First-principles data

Calculations on CaSn2Sb2 (calcium tin antimonide) (R-3m) with r²SCAN+rVV10 yield an interband imaginary permittivity ε″ at 0.5 eV of 6.2, an interband imaginary permittivity ε″ at 0.75 eV of 12, an interband imaginary permittivity ε″ at 1 eV of 14, an interband imaginary permittivity ε″ at 1.25 eV of 14, an interband imaginary permittivity ε″ at 1.5 eV of 18 and an interband imaginary permittivity ε″ at 2 eV of 25.
With r2SCAN meta-GGA, we obtain for Ti4GaSnN2 (titanium gallium tin nitride) (P-6m2) an interband imaginary permittivity ε″ at 3 eV of 13 and an interband imaginary permittivity ε″ at 5 eV of 12.
With r2SCAN meta-GGA, we obtain for intermetallic Ca2Rh2Tl3 (C2/m) an interband imaginary permittivity ε″ at 0.5 eV of 61, an interband imaginary permittivity ε″ at 0.75 eV of 40, an interband imaginary permittivity ε″ at 1 eV of 39, an interband imaginary permittivity ε″ at 1.25 eV of 29, an interband imaginary permittivity ε″ at 1.5 eV of 20 and an interband imaginary permittivity ε″ at 2 eV of 18.
With r2SCAN meta-GGA, we obtain for intermetallic Ca3Pd2Zn9 (Immm) an interband imaginary permittivity ε″ at 3 eV of 6.3 and an interband imaginary permittivity ε″ at 5 eV of 4.6.
Calculations on intermetallic La2Mg15Ag2 (R-3m) with r2SCAN meta-GGA yield an interband imaginary permittivity ε″ at 0.5 eV of 118, an interband imaginary permittivity ε″ at 0.75 eV of 66, an interband imaginary permittivity ε″ at 1 eV of 38, an interband imaginary permittivity ε″ at 1.25 eV of 32, an interband imaginary permittivity ε″ at 1.5 eV of 34 and an interband imaginary permittivity ε″ at 2 eV of 17.
Calculations on intermetallic Cr3Ni5 (Cmmm) with r2SCAN meta-GGA yield an interband imaginary permittivity ε″ at 3 eV of 22 and an interband imaginary permittivity ε″ at 5 eV of 7.1.
Calculations on intermetallic PdZn (C2/m) with r2SCAN meta-GGA yield an interband imaginary permittivity ε″ at 0.5 eV of 27, an interband imaginary permittivity ε″ at 0.75 eV of 20, an interband imaginary permittivity ε″ at 1 eV of 20, an interband imaginary permittivity ε″ at 1.25 eV of 21, an interband imaginary permittivity ε″ at 1.5 eV of 15 and an interband imaginary permittivity ε″ at 2 eV of 12.
With r2SCAN meta-GGA, we obtain for intermetallic YPt4Al (Cmmm) an interband imaginary permittivity ε″ at 0.5 eV of 96, an interband imaginary permittivity ε″ at 0.75 eV of 57, an interband imaginary permittivity ε″ at 1 eV of 41, an interband imaginary permittivity ε″ at 1.25 eV of 28, an interband imaginary permittivity ε″ at 1.5 eV of 21 and an interband imaginary permittivity ε″ at 2 eV of 19.
With r2SCAN meta-GGA, we obtain for ordered Hf0.375Zr0.5Ti0.125N (R-3m) an interband imaginary permittivity ε″ at 0.5 eV of 61, an interband imaginary permittivity ε″ at 0.75 eV of 16, an interband imaginary permittivity ε″ at 1 eV of 7.6, an interband imaginary permittivity ε″ at 1.25 eV of 4.2, an interband imaginary permittivity ε″ at 1.5 eV of 2.8 and an interband imaginary permittivity ε″ at 2 eV of 2.5.
Calculations on intermetallic TaFe4Ir (F-43m) with r2SCAN meta-GGA yield an interband imaginary permittivity ε″ at 0.5 eV of 87, an interband imaginary permittivity ε″ at 0.75 eV of 75, an interband imaginary permittivity ε″ at 1 eV of 40, an interband imaginary permittivity ε″ at 1.25 eV of 28, an interband imaginary permittivity ε″ at 1.5 eV of 32 and an interband imaginary permittivity ε″ at 2 eV of 31.
Calculations on Ag3Pd3Se8 (silver palladium selenide) (R-3m) with r2SCAN meta-GGA yield an interband imaginary permittivity ε″ at 0.5 eV of 33, an interband imaginary permittivity ε″ at 0.75 eV of 25, an interband imaginary permittivity ε″ at 1 eV of 23, an interband imaginary permittivity ε″ at 1.25 eV of 18, an interband imaginary permittivity ε″ at 1.5 eV of 18 and an interband imaginary permittivity ε″ at 2 eV of 17.
With r2SCAN meta-GGA, we obtain for intermetallic Sc3Zr (P6_3/mmc) an interband imaginary permittivity ε″ at 0.5 eV of 55, an interband imaginary permittivity ε″ at 0.75 eV of 28, an interband imaginary permittivity ε″ at 1 eV of 24, an interband imaginary permittivity ε″ at 1.25 eV of 26, an interband imaginary permittivity ε″ at 1.5 eV of 24 and an interband imaginary permittivity ε″ at 2 eV of 24.